Relaxed structures from a DFT study of a Si vacancy near the interface of nitrided SiO2 on Si(110)

They can include metastable forms and reference structures, such as a clean host or a free molecule. Learned potentials proposed many of the starting structures, and made any amorphous part.

A periodic cell (H4N8O68Si154, charge +1, net moment 1 μB), relaxed in r2SCAN:
234
Lattice="10.8886 0 0 0 11.5491 0 -0.726 -0.4287 31.4864" pbc="T T T"
Si 1.334 7.779 0.539
Si 2.557 5.658 0.692
Si 7.756 1.772 0.875
Si 2.823 9.534 0.888
Si 6.542 11.341 0.933
Si 7.96 5.518 0.96
Si 6.669 7.495 1.019
Si 1.254 11.348 0.992
Si 2.345 1.898 1.07
Si 1.089 3.882 1.097
Si 7.96 9.453 1.054
Si 6.508 3.697 1.174
Si 10.787 7.619 2.611
Si 9.333 1.782 2.705
Si 3.841 5.721 2.758
Si 9.352 5.723 2.839
Si 10.612 3.762 2.945
Si 3.966 9.476 2.913
Si 9.36 9.493 2.925
Si 5.215 11.434 2.88
Si 10.737 11.413 2.896
Si 3.78 1.781 2.953
Si 5.106 3.739 2.994
Si 5.307 7.543 2.965
Si 7.986 1.803 4.676
Si 2.501 5.684 4.704
Si 1.137 7.592 4.661
Si 1.145 3.745 4.812
Si 6.622 3.745 4.785
Si 7.976 5.689 4.777
Si 2.523 9.485 4.767
Si 7.973 9.497 4.83
Si 1.156 11.413 4.841
Si 6.628 11.44 4.758
Si 2.481 1.799 4.883
Si 6.613 7.58 4.938
Si 9.324 1.809 6.64
Si 3.888 5.667 6.645
Si 10.677 7.588 6.631
Si 3.914 1.813 6.732
Si 5.266 3.746 6.7
Si 10.66 3.742 6.717
Si 9.299 5.683 6.717
Si 3.901 9.503 6.691
Si 5.263 11.429 6.691
Si 10.67 11.409 6.739
Si 9.299 9.49 6.757
Si 5.248 7.579 6.911
Si 2.51 5.648 8.543
Si 1.181 -0.101 8.635
Si 6.615 -0.11 8.622
Si 2.549 1.806 8.639
Si 7.974 1.812 8.575
Si 1.162 3.718 8.597
Si 6.617 3.744 8.613
Si 1.155 7.575 8.562
Si 2.535 9.483 8.59
Si 7.947 5.682 8.679
Si 7.948 9.496 8.703
Si 6.559 7.602 8.991
Si -0.167 -0.099 10.54
Si 9.336 1.812 10.498
Si -0.17 3.71 10.512
Si 5.256 3.733 10.513
Si 3.832 5.598 10.464
Si 9.372 5.643 10.536
Si -0.188 7.592 10.505
Si 3.836 9.609 10.522
Si 5.274 -0.117 10.561
Si 3.873 1.813 10.572
Si 9.372 9.541 10.559
Si 6.584 7.632 12.07
Si 7.97 1.808 12.412
Si 1.166 3.723 12.428
Si 6.616 3.739 12.411
Si 2.522 5.663 12.396
Si 7.939 5.692 12.391
Si 1.159 7.585 12.434
Si 7.97 9.508 12.439
Si 1.178 -0.096 12.452
Si 6.619 -0.105 12.496
Si 2.548 1.8 12.51
Si 2.539 9.495 12.452
Si 5.277 7.613 14.128
Si 9.297 1.786 14.34
Si -0.285 3.735 14.268
Si 5.236 3.718 14.302
Si 3.936 5.672 14.257
Si 3.932 9.541 14.337
Si -0.21 -0.128 14.354
Si 3.895 1.788 14.448
Si 9.283 5.695 14.356
Si -0.206 7.595 14.366
Si 9.318 9.51 14.398
Si 5.303 -0.113 14.466
Si 1.111 3.76 16.119
Si 2.51 5.641 16.111
Si 6.661 7.642 16.097
Si 6.593 3.704 16.187
Si 1.274 7.617 16.201
Si 2.56 9.565 16.238
Si 1.085 -0.136 16.313
Si 2.408 1.823 16.299
Si 7.954 1.795 16.285
Si 7.903 5.663 16.274
Si 8.064 9.51 16.398
Si 6.618 -0.16 16.471
Si 3.927 5.644 17.935
Si 5.218 7.569 17.936
Si 5.229 3.717 18.071
Si -0.166 3.802 18.054
Si 9.418 5.73 18.062
Si 0.005 7.516 18.135
Si 3.731 1.792 18.233
Si 9.334 1.889 18.178
Si 3.796 9.389 18.233
Si -0.259 -0.06 18.298
Si 5.08 -0.09 18.341
Si 9.477 9.387 18.364
O 0.935 4.006 19.275
O 6.336 4.012 19.288
H 8.47 1.957 19.39
O 3.195 5.848 19.393
O 5.995 7.447 19.384
O 2.744 8.915 19.423
O 0.719 0.236 19.584
O 9.055 5.951 19.68
N 0.646 7.107 19.747
O 8.628 9.052 19.738
O 5.62 0.42 19.864
N 3.151 1.425 19.891
Si 1.843 8.087 20.522
Si 1.646 1.059 20.62
Si 10.273 6.354 20.722
Si 4.609 1.305 20.835
Si 1.037 3.933 20.902
Si 6 4.054 20.886
Si 3.439 5.697 20.996
Si 5.92 7.152 20.977
O 4.949 2.862 21.099
O 0.873 2.358 21.239
N 5.187 5.57 21.272
Si 8.538 8.481 21.267
O 2.508 4.433 21.408
O 1.1 9.259 21.371
O 7.417 7.339 21.484
N -0.232 4.899 21.578
O 7.333 3.584 21.69
N 2.817 7.174 21.665
O 9.83 7.589 21.685
O 5.126 8.325 21.776
O 1.976 0.136 21.888
O 8.285 9.784 22.161
O 4.66 0.672 22.311
O 8.239 0.927 22.316
Si 1.709 10.233 22.506
Si 3.822 8.149 22.726
Si 7.804 2.447 22.78
O 3.1 9.566 23
Si 8.045 11.047 23.121
Si 10.01 4.524 23.151
O 9.176 3.121 23.348
O 8.992 5.684 23.632
Si 5.509 0.777 23.691
O 6.474 2.129 23.718
O 0.691 10.405 23.714
O 6.537 11.066 23.73
O 0.48 4.489 24.046
O 4.266 7.595 24.184
O 9.069 10.873 24.349
O 6.754 6.843 24.503
O 4.415 0.693 24.892
Si 8.162 6.161 24.945
Si -0.333 10.622 24.916
Si 5.331 6.996 25.256
Si 0.917 5.186 25.431
O 0.788 6.822 25.406
O 4.782 5.552 25.676
O 9.041 7.296 25.687
O 0.049 0.405 25.761
H 7.88 5.021 25.825
O 2.377 4.625 25.852
O -0.221 9.308 25.865
Si -0.373 7.721 26.16
Si 4.136 -0.053 26.306
O 4.965 10.132 26.298
O -0.253 4.75 26.469
Si 3.819 4.702 26.622
O 5.544 7.752 26.687
O 2.611 11.079 26.722
O 4.658 3.324 26.845
Si -0.438 0.803 27.251
O 8.966 0.154 27.399
Si 5.613 9.185 27.423
O 4.731 0.837 27.509
O -0.459 2.384 27.508
O 7.133 9.684 27.659
Si -0.206 3.938 27.849
O -0.266 7.449 27.755
Si 4.854 2.319 28.102
O 3.559 5.339 28.096
Si 1.894 10.745 28.154
O 0.61 0.154 28.312
O 1.484 9.201 28.417
Si 8.197 10.663 28.366
O 1.244 4.182 28.504
O 9.577 4.546 28.864
O 4.794 9.215 28.855
O 6.212 2.304 28.988
Si 0.694 7.885 28.973
O 9.329 9.724 29.039
O 3.643 2.716 29.083
Si 2.31 5.228 29.132
O 1.767 6.729 29.28
O 2.961 11.059 29.352
O 7.442 0 29.491
O 8.611 2.394 29.835
Si 7.26 1.533 29.985
Si 3.996 10.002 30.045
Si 9.119 3.867 30.255
H 2.722 0.979 30.529
N -0.115 8.025 30.51
Si 3.437 3.109 30.635
Si 9.657 9.335 30.566
N 2.649 4.654 30.719
O 8.052 4.815 31.022
O 3.12 9.06 31.049
O 4.984 10.87 30.985
N 2.635 1.735 31.205
O -0.501 3.591 31.196
O 4.883 3.357 31.297
O 8.27 8.922 31.268
O -0.581 10.652 31.272
H 4.994 7.102 31.355

A periodic cell (H4N8O68Si154, charge +1, net moment 1 μB), relaxed in r2SCAN:
234
Lattice="10.8886 0 0 0 11.5491 0 -0.726 -0.4287 31.4864" pbc="T T T"
Si 1.331 7.782 0.52
Si 2.539 5.654 0.681
Si 7.756 1.782 0.86
Si 7.964 5.519 0.932
Si 6.671 7.496 0.915
Si 2.815 9.543 0.871
Si 6.547 11.346 0.911
Si 7.96 9.456 1.016
Si 1.245 11.357 0.97
Si 2.357 1.893 1.067
Si 1.088 3.867 1.087
Si 6.508 3.705 1.159
Si 10.784 7.622 2.585
Si 9.317 1.801 2.7
Si 3.835 5.718 2.758
Si 9.353 5.723 2.813
Si 5.306 7.544 2.843
Si 3.802 1.774 2.94
Si 10.615 3.766 2.936
Si 3.971 9.484 2.885
Si 9.362 9.501 2.888
Si 5.239 11.43 2.868
Si 10.724 11.429 2.87
Si 5.103 3.744 2.979
Si 1.144 7.597 4.627
Si 7.976 1.83 4.686
Si 2.491 5.682 4.739
Si 7.981 5.686 4.749
Si 2.521 9.498 4.734
Si 1.16 3.735 4.796
Si 6.583 3.773 4.79
Si 6.621 7.582 4.776
Si 8 9.493 4.801
Si 1.158 11.426 4.801
Si 6.647 11.446 4.758
Si 2.496 1.798 4.857
Si 9.338 1.821 6.636
Si 10.722 7.549 6.61
Si 3.894 1.82 6.733
Si 10.719 3.75 6.717
Si 5.212 3.772 6.732
Si 3.862 5.728 6.698
Si 9.334 5.651 6.678
Si 5.242 7.609 6.684
Si 3.888 9.533 6.654
Si 9.347 9.496 6.732
Si 5.264 11.445 6.675
Si 10.682 11.424 6.7
Si 1.205 7.581 8.537
Si 2.537 1.796 8.647
Si 7.972 1.796 8.562
Si 1.165 3.703 8.648
Si 6.617 3.731 8.596
Si 7.97 5.66 8.599
Si 6.609 7.583 8.592
Si 2.54 9.496 8.578
Si 7.972 9.496 8.629
Si 1.145 11.428 8.613
Si 6.606 11.427 8.612
Si 3.824 5.657 10.389
Si -0.198 -0.134 10.534
Si 5.248 -0.134 10.548
Si 9.313 1.784 10.498
Si -0.212 3.707 10.521
Si 5.197 3.729 10.458
Si 9.329 5.643 10.522
Si -0.158 7.538 10.477
Si 5.199 7.569 10.465
Si 3.869 9.51 10.514
Si 9.346 9.489 10.531
Si 3.879 1.786 10.567
Si 2.48 5.647 12.337
Si 7.924 1.79 12.395
Si 1.145 3.705 12.428
Si 6.571 3.738 12.389
Si 7.942 5.659 12.434
Si 1.145 7.585 12.438
Si 6.574 7.572 12.404
Si 2.518 9.505 12.441
Si 1.151 -0.126 12.458
Si 6.596 -0.137 12.48
Si 2.521 1.783 12.494
Si 7.966 9.479 12.46
Si 3.906 5.652 14.249
Si 9.259 1.781 14.334
Si -0.288 3.713 14.285
Si 5.207 3.703 14.291
Si 5.241 7.597 14.331
Si -0.241 -0.123 14.352
Si 3.873 1.765 14.434
Si 9.29 5.658 14.377
Si -0.225 7.581 14.372
Si 3.895 9.531 14.352
Si 9.309 9.503 14.407
Si 5.286 -0.136 14.463
Si 1.097 3.729 16.137
Si 2.479 5.618 16.11
Si 6.565 3.696 16.187
Si 1.256 7.603 16.205
Si 6.665 7.626 16.215
Si 2.521 9.566 16.245
Si 1.05 -0.135 16.318
Si 2.401 1.804 16.302
Si 7.927 1.789 16.283
Si 7.896 5.639 16.291
Si 8.059 9.509 16.414
Si 6.6 -0.172 16.471
Si 3.909 5.639 17.941
Si 5.197 7.568 17.995
Si 5.207 3.714 18.075
Si -0.181 3.777 18.07
Si 9.411 5.707 18.074
Si -0.011 7.501 18.141
Si 3.722 1.784 18.234
Si 9.3 1.878 18.185
Si 3.768 9.388 18.235
Si -0.285 -0.064 18.309
Si 5.064 -0.099 18.342
Si 9.467 9.377 18.379
O 0.925 3.975 19.289
O 6.313 4.02 19.292
H 8.427 1.952 19.391
O 3.179 5.827 19.405
O 2.725 8.911 19.433
O 5.922 7.473 19.463
O 0.7 0.24 19.588
O 9.04 5.938 19.688
O 8.608 9.031 19.746
N 0.634 7.091 19.753
O 5.606 0.405 19.867
N 3.138 1.42 19.89
Si 1.83 8.075 20.528
Si 1.637 1.051 20.623
Si 10.261 6.341 20.728
Si 4.595 1.294 20.834
Si 1.024 3.916 20.917
Si 5.985 4.047 20.892
Si 3.424 5.683 21.009
Si 5.895 7.143 21.044
O 4.94 2.85 21.099
O 0.867 2.342 21.265
N 5.169 5.553 21.305
Si 8.524 8.466 21.276
O 2.492 4.423 21.426
O 1.081 9.242 21.377
O 7.407 7.321 21.508
N -0.247 4.885 21.584
O 7.323 3.573 21.689
N 2.807 7.165 21.673
O 9.819 7.576 21.691
O 1.983 0.112 21.876
O 5.124 8.306 21.874
O 8.273 9.773 22.167
O 4.644 0.663 22.31
O 8.227 0.916 22.321
Si 1.687 10.223 22.507
Si 7.791 2.437 22.782
Si 3.787 8.129 22.77
O 3.058 9.544 23.038
Si 8.026 11.035 23.125
Si 9.993 4.515 23.156
O 9.162 3.111 23.354
O 8.971 5.673 23.634
Si 5.494 0.771 23.688
O 6.46 2.121 23.718
O 0.647 10.425 23.69
O 6.517 11.057 23.728
O 0.465 4.484 24.048
O 4.209 7.564 24.232
O 9.037 10.861 24.365
O 6.736 6.859 24.5
O 4.401 0.692 24.89
Si 8.146 6.175 24.94
Si -0.355 10.628 24.911
Si 5.317 6.984 25.27
Si 0.915 5.196 25.422
O 0.781 6.831 25.386
O 0.032 0.413 25.748
O 4.814 5.524 25.691
O 9.035 7.315 25.663
O 2.381 4.644 25.838
H 7.865 5.05 25.839
O -0.216 9.316 25.86
Si -0.378 7.729 26.143
Si 4.124 -0.062 26.297
O 4.946 10.118 26.285
O -0.246 4.766 26.471
Si 3.82 4.69 26.616
O 5.536 7.742 26.7
O 2.596 11.079 26.71
O 4.632 3.296 26.831
Si -0.45 0.809 27.239
O 8.95 0.169 27.39
Si 5.603 9.184 27.416
O 4.724 0.815 27.509
O -0.46 2.39 27.492
O 7.123 9.689 27.644
O -0.273 7.45 27.737
Si -0.195 3.939 27.84
Si 4.84 2.302 28.094
O 3.568 5.329 28.092
Si 1.88 10.745 28.141
O 0.594 0.151 28.299
O 1.482 9.198 28.402
Si 8.189 10.666 28.351
O 1.258 4.168 28.492
O 4.788 9.225 28.849
O 9.599 4.549 28.866
O 6.199 2.295 28.977
Si 0.693 7.881 28.953
O 9.329 9.727 29.009
O 3.635 2.708 29.077
Si 2.314 5.223 29.121
O 1.762 6.722 29.258
O 2.945 11.063 29.341
O 7.435 -0.009 29.486
O 8.605 2.388 29.79
Si 7.256 1.53 29.967
Si 3.986 10.013 30.033
Si 9.127 3.846 30.239
H 2.713 0.983 30.515
N -0.113 8.029 30.489
Si 9.664 9.343 30.536
Si 3.433 3.109 30.626
N 2.644 4.654 30.714
O 8.064 4.798 31.006
O 3.115 9.066 31.036
O 4.969 10.886 30.974
N 2.636 1.734 31.197
O -0.507 3.535 31.188
H 5.064 7.101 31.199
O 8.278 8.931 31.238
O -0.575 10.664 31.237
O 4.88 3.364 31.284

A periodic cell (H4N8O68Si154, charge +2), relaxed in r2SCAN:
234
Lattice="10.8886 0 0 0 11.5491 0 -0.726 -0.4287 31.4864" pbc="T T T"
Si 1.337 7.772 0.512
Si 2.546 5.643 0.666
Si 7.756 1.77 0.852
Si 7.96 5.511 0.922
Si 6.665 7.488 0.912
Si 2.816 9.534 0.864
Si 6.547 11.337 0.907
Si 7.958 9.443 1.012
Si 1.247 11.344 0.958
Si 2.348 1.885 1.053
Si 6.508 3.692 1.15
Si 1.087 3.865 1.074
Si 10.785 7.611 2.582
Si 9.322 1.778 2.682
Si 3.833 5.71 2.73
Si 9.354 5.716 2.803
Si 5.297 7.54 2.838
Si 3.789 1.768 2.933
Si 10.605 3.751 2.917
Si 3.959 9.479 2.886
Si 9.361 9.491 2.885
Si 5.227 11.424 2.86
Si 10.727 11.414 2.859
Si 5.102 3.734 2.966
Si 1.133 7.596 4.64
Si 7.983 1.812 4.659
Si 2.472 5.673 4.678
Si 7.978 5.681 4.731
Si 2.504 9.497 4.737
Si 6.633 11.438 4.747
Si 1.143 3.727 4.781
Si 6.612 3.744 4.758
Si 6.616 7.578 4.77
Si 7.984 9.489 4.787
Si 1.134 11.422 4.808
Si 2.482 1.79 4.853
Si 9.305 1.825 6.635
Si 3.885 5.664 6.629
Si 10.684 7.573 6.611
Si 3.888 1.809 6.722
Si 5.249 3.733 6.673
Si 10.683 3.747 6.69
Si 9.32 5.661 6.672
Si 5.224 7.593 6.658
Si 3.869 9.517 6.657
Si 9.306 9.495 6.73
Si 5.248 11.43 6.667
Si 10.649 11.426 6.715
Si 2.459 5.679 8.496
Si 1.135 -0.1 8.617
Si 6.581 -0.118 8.612
Si 2.524 1.804 8.634
Si 7.946 1.804 8.583
Si 1.168 3.732 8.629
Si 6.58 3.766 8.597
Si 7.97 5.662 8.605
Si 6.559 7.544 8.588
Si 1.148 7.618 8.588
Si 2.507 9.534 8.575
Si 7.929 9.493 8.648
Si -0.217 -0.117 10.538
Si 9.314 1.814 10.5
Si -0.211 3.736 10.518
Si 5.278 3.679 10.526
Si 9.321 5.666 10.534
Si -0.22 7.596 10.512
Si 5.236 7.63 10.522
Si 3.82 9.509 10.521
Si 5.252 -0.123 10.558
Si 3.852 1.82 10.573
Si 9.298 9.515 10.559
Si 7.946 1.792 12.41
Si 1.182 3.736 12.407
Si 6.591 3.75 12.438
Si 2.507 5.682 12.436
Si 1.165 7.614 12.418
Si 1.137 -0.101 12.463
Si 6.583 -0.115 12.504
Si 2.525 1.795 12.514
Si 7.96 5.669 12.458
Si 6.571 7.566 12.45
Si 2.517 9.539 12.47
Si 7.945 9.506 12.485
Si 9.281 1.798 14.349
Si -0.263 3.736 14.294
Si 5.225 3.702 14.337
Si 3.95 5.668 14.28
Si -0.229 -0.113 14.367
Si 9.309 5.673 14.392
Si -0.197 7.583 14.386
Si 5.255 7.624 14.38
Si 9.323 9.514 14.415
Si 3.905 9.554 14.375
Si 5.293 -0.113 14.49
Si 3.873 1.779 14.459
Si 1.113 3.74 16.15
Si 2.488 5.63 16.13
Si 6.592 3.699 16.218
Si 1.278 7.619 16.218
Si 6.689 7.637 16.248
Si 1.056 -0.125 16.338
Si 2.41 1.811 16.327
Si 7.958 1.801 16.303
Si 7.917 5.646 16.309
Si 2.536 9.583 16.267
Si 8.087 9.514 16.433
Si 6.626 -0.16 16.484
Si 3.933 5.645 17.961
Si 5.216 7.579 18.022
Si 5.231 3.722 18.101
Si -0.162 3.781 18.089
Si 9.433 5.713 18.088
Si 9.32 1.884 18.21
Si 0.012 7.505 18.16
Si -0.271 -0.061 18.336
Si 3.737 1.795 18.255
Si 3.784 9.398 18.257
Si 5.088 -0.089 18.359
Si 9.488 9.38 18.403
O 0.95 3.977 19.297
O 6.333 4.029 19.315
H 8.436 1.969 19.406
O 3.199 5.823 19.419
O 2.741 8.91 19.443
O 5.934 7.478 19.487
O 0.728 0.238 19.599
O 9.057 5.946 19.697
N 0.654 7.092 19.765
O 8.624 9.022 19.758
O 5.632 0.418 19.875
N 3.16 1.415 19.902
Si 1.847 8.078 20.547
Si 1.658 1.049 20.641
Si 10.277 6.34 20.743
Si 4.617 1.297 20.851
Si 1.041 3.916 20.93
Si 6.002 4.051 20.919
Si 3.441 5.685 21.029
O 4.949 2.857 21.107
Si 5.91 7.146 21.072
O 0.884 2.341 21.269
N 5.184 5.556 21.324
Si 8.541 8.465 21.295
O 2.507 4.423 21.438
O 1.098 9.249 21.385
O 7.425 7.319 21.524
N -0.236 4.879 21.587
O 7.336 3.568 21.709
N 2.824 7.168 21.685
O 9.839 7.577 21.703
O 2.006 0.112 21.891
O 5.138 8.311 21.894
O 8.291 9.775 22.175
O 4.665 0.661 22.32
O 8.239 0.911 22.335
Si 1.7 10.224 22.525
Si 7.806 2.43 22.803
Si 3.801 8.129 22.792
O 3.068 9.542 23.057
Si 8.038 11.032 23.142
Si 10.005 4.509 23.165
O 9.179 3.104 23.365
O 8.983 5.668 23.636
Si 5.508 0.764 23.705
O 6.473 2.115 23.735
O 0.649 10.428 23.694
O 6.527 11.048 23.739
O 0.485 4.48 24.042
O 4.22 7.553 24.246
O 9.045 10.854 24.382
O 6.747 6.849 24.503
O 4.407 0.68 24.897
Si 8.159 6.169 24.945
Si -0.345 10.623 24.924
Si 5.332 6.97 25.28
Si 0.929 5.188 25.42
O 0.796 6.824 25.384
O 4.829 5.508 25.693
O 9.049 7.312 25.662
O 0.043 0.408 25.759
O 2.392 4.633 25.837
H 7.881 5.043 25.845
O -0.198 9.309 25.866
Si -0.362 7.721 26.143
Si 4.127 -0.078 26.302
O 4.934 10.094 26.284
O -0.241 4.757 26.459
Si 3.831 4.674 26.614
O 5.55 7.724 26.709
O 2.596 11.078 26.717
O 4.638 3.277 26.828
Si -0.445 0.805 27.247
O 8.956 0.163 27.394
Si 5.606 9.172 27.416
O 4.74 0.794 27.512
O -0.459 2.386 27.497
O 7.122 9.69 27.637
O -0.256 7.433 27.736
Si -0.197 3.937 27.833
Si 4.847 2.284 28.09
O 3.576 5.314 28.09
Si 1.882 10.742 28.147
O 0.596 0.147 28.311
Si 8.192 10.656 28.347
O 1.485 9.195 28.411
O 1.253 4.173 28.49
O 9.59 4.546 28.853
O 4.794 9.213 28.852
O 6.205 2.285 28.977
Si 0.703 7.872 28.952
O 9.326 9.708 29.005
O 3.638 2.687 29.07
Si 2.32 5.217 29.114
O 1.779 6.72 29.267
O 2.949 11.055 29.347
O 7.445 -0.022 29.492
O 8.611 2.381 29.797
Si 7.263 1.519 29.96
Si 3.991 10.003 30.031
Si 9.123 3.847 30.227
H 2.724 0.967 30.518
N -0.111 8.015 30.488
Si 9.662 9.326 30.53
Si 3.437 3.095 30.616
N 2.648 4.639 30.705
O 8.056 4.795 30.997
O 3.126 9.055 31.042
O 4.973 10.878 30.973
N 2.642 1.721 31.197
O -0.508 3.553 31.179
H 5.053 7.093 31.2
O 8.279 8.912 31.24
O -0.582 10.648 31.238
O 4.883 3.352 31.276

A periodic cell (H4N8O68Si154, charge +2), relaxed in HSE06:
234
Lattice="10.8886 0 0 0 11.5491 0 -0.726 -0.4287 31.4864" pbc="T T T"
Si 1.341 7.776 0.529
Si 2.542 5.647 0.682
Si 7.743 1.765 0.867
Si 7.961 5.512 0.936
Si 6.675 7.489 0.935
Si 2.819 9.536 0.884
Si 6.546 11.326 0.928
Si 7.966 9.442 1.044
Si 1.256 11.347 0.987
Si 2.352 1.892 1.062
Si 1.086 3.868 1.089
Si 6.508 3.693 1.171
Si 10.79 7.612 2.596
Si 9.319 1.778 2.691
Si 3.835 5.711 2.742
Si 9.358 5.716 2.815
Si 3.794 1.77 2.941
Si 10.603 3.75 2.931
Si 5.3 7.54 2.854
Si 3.964 9.477 2.903
Si 9.371 9.491 2.909
Si 5.227 11.425 2.877
Si 10.729 11.418 2.878
Si 5.103 3.737 2.987
Si 1.136 7.594 4.65
Si 7.984 1.812 4.668
Si 2.472 5.671 4.687
Si 7.981 5.681 4.741
Si 2.504 9.497 4.746
Si 1.146 3.724 4.789
Si 6.618 3.744 4.77
Si 6.621 7.577 4.782
Si 7.986 9.49 4.803
Si 1.138 11.423 4.822
Si 6.637 11.437 4.757
Si 2.486 1.79 4.859
Si 9.307 1.824 6.639
Si 3.897 5.661 6.625
Si 10.686 7.572 6.616
Si 3.893 1.806 6.724
Si 5.253 3.73 6.679
Si 10.685 3.747 6.694
Si 9.324 5.659 6.677
Si 5.226 7.596 6.664
Si 3.872 9.517 6.66
Si 9.31 9.494 6.74
Si 5.251 11.43 6.672
Si 10.65 11.427 6.722
Si 2.442 5.675 8.467
Si 1.136 -0.102 8.62
Si 2.527 1.799 8.632
Si 7.946 1.804 8.584
Si 1.167 3.72 8.632
Si 6.586 3.768 8.595
Si 7.974 5.663 8.607
Si 6.565 7.544 8.588
Si 1.148 7.624 8.591
Si 2.51 9.535 8.574
Si 6.584 11.43 8.614
Si 7.931 9.494 8.652
Si -0.215 -0.117 10.537
Si 9.316 1.812 10.496
Si -0.211 3.736 10.518
Si 5.289 3.657 10.525
Si 9.324 5.665 10.533
Si -0.219 7.596 10.511
Si 5.244 7.639 10.521
Si 3.817 9.511 10.519
Si 5.255 -0.127 10.556
Si 3.846 1.809 10.572
Si 9.302 9.515 10.558
Si 7.944 1.793 12.399
Si 1.179 3.724 12.404
Si 6.596 3.754 12.441
Si 1.163 7.619 12.414
Si 6.578 7.569 12.448
Si 1.138 -0.103 12.459
Si 6.585 -0.115 12.499
Si 2.527 1.792 12.513
Si 2.493 5.68 12.463
Si 7.963 5.671 12.454
Si 2.518 9.54 12.465
Si 7.947 9.509 12.479
Si 9.28 1.797 14.334
Si -0.263 3.735 14.288
Si 5.228 3.7 14.331
Si 3.964 5.669 14.279
Si -0.231 -0.111 14.359
Si 9.311 5.672 14.385
Si -0.198 7.583 14.378
Si 5.259 7.63 14.372
Si 9.324 9.515 14.404
Si 3.907 9.556 14.364
Si 5.295 -0.113 14.482
Si 3.877 1.777 14.452
Si 1.118 3.737 16.139
Si 2.485 5.63 16.113
Si 6.594 3.7 16.211
Si 1.279 7.621 16.205
Si 6.694 7.64 16.235
Si 1.059 -0.123 16.324
Si 2.413 1.811 16.313
Si 7.953 1.8 16.282
Si 7.918 5.65 16.297
Si 2.534 9.586 16.25
Si 8.087 9.519 16.419
Si 6.623 -0.16 16.475
Si 3.935 5.642 17.941
Si 5.21 7.579 17.999
Si 5.223 3.713 18.086
Si -0.165 3.784 18.072
Si 9.442 5.72 18.07
Si 0.015 7.513 18.148
Si 3.736 1.787 18.244
Si 9.32 1.887 18.18
Si 3.782 9.397 18.235
Si -0.269 -0.052 18.317
Si 5.079 -0.092 18.347
Si 9.492 9.388 18.382
O 0.925 3.978 19.293
O 6.323 4.021 19.296
H 8.438 1.967 19.375
O 3.2 5.825 19.395
O 2.737 8.912 19.416
O 5.918 7.48 19.465
O 0.713 0.26 19.585
O 9.072 5.944 19.676
N 0.656 7.1 19.75
O 8.625 9.037 19.731
O 5.617 0.407 19.863
N 3.154 1.408 19.886
Si 1.854 8.083 20.527
Si 1.652 1.056 20.63
Si 10.28 6.349 20.727
Si 4.608 1.293 20.837
Si 1.036 3.927 20.922
Si 5.991 4.044 20.897
Si 3.441 5.691 21.002
Si 5.908 7.144 21.045
O 4.936 2.854 21.078
O 0.893 2.352 21.262
N 5.182 5.555 21.296
Si 8.535 8.475 21.265
O 2.501 4.439 21.417
O 1.108 9.249 21.371
O 7.424 7.326 21.485
N -0.234 4.896 21.585
O 7.318 3.559 21.691
N 2.835 7.175 21.66
O 9.832 7.59 21.674
O 1.993 0.115 21.876
O 5.146 8.303 21.877
O 8.279 9.785 22.141
O 4.667 0.673 22.312
O 8.24 0.92 22.32
Si 1.707 10.224 22.51
Si 7.801 2.434 22.788
Si 3.809 8.132 22.77
O 3.08 9.546 23.026
Si 8.042 11.037 23.116
Si 9.998 4.521 23.159
O 9.168 3.119 23.343
O 8.976 5.675 23.636
Si 5.513 0.767 23.695
O 6.477 2.115 23.727
O 0.672 10.416 23.694
O 6.537 11.056 23.72
O 0.468 4.483 24.048
O 4.227 7.571 24.229
O 9.061 10.848 24.341
O 6.74 6.841 24.522
O 4.422 0.675 24.894
Si -0.342 10.606 24.906
Si 8.149 6.154 24.952
Si 5.32 6.985 25.279
Si 0.915 5.169 25.435
O 0.782 6.801 25.415
O 4.788 5.537 25.696
O 9.038 7.281 25.688
O 0.039 0.383 25.756
O 2.377 4.613 25.847
H 7.871 5.012 25.831
O -0.215 9.285 25.837
Si -0.376 7.707 26.154
Si 4.142 -0.064 26.309
O 4.985 10.133 26.32
O -0.246 4.722 26.473
Si 3.812 4.692 26.625
O 5.533 7.744 26.705
O 2.621 11.055 26.722
O 4.652 3.319 26.852
Si -0.437 0.778 27.246
O 8.967 0.133 27.402
Si 5.616 9.173 27.439
O 4.714 0.838 27.509
O -0.457 2.356 27.511
O 7.136 9.66 27.683
Si -0.201 3.907 27.847
O -0.272 7.455 27.752
Si 4.848 2.315 28.103
O 3.543 5.331 28.096
Si 1.901 10.724 28.148
O 0.615 0.126 28.299
O 1.497 9.181 28.42
Si 8.198 10.649 28.371
O 1.242 4.153 28.511
O 9.583 4.521 28.861
O 4.796 9.203 28.869
O 6.203 2.29 28.992
Si 0.693 7.875 28.967
O 9.331 9.719 29.048
O 3.645 2.718 29.089
Si 2.299 5.209 29.129
O 1.741 6.702 29.286
O 2.958 11.042 29.355
O 7.445 -0.009 29.492
O 8.601 2.383 29.84
Si 7.255 1.522 29.975
Si 3.994 9.992 30.047
Si 9.118 3.85 30.247
H 2.716 0.976 30.521
N -0.105 8.023 30.512
Si 3.433 3.105 30.635
Si 9.668 9.332 30.567
N 2.64 4.645 30.722
O 8.056 4.805 31.012
O 4.98 10.853 30.994
O 3.123 9.057 31.061
N 2.636 1.727 31.201
O -0.517 3.568 31.204
H 5.068 7.104 31.222
O 4.87 3.357 31.31
O 8.291 8.914 31.279
O -0.574 10.648 31.274
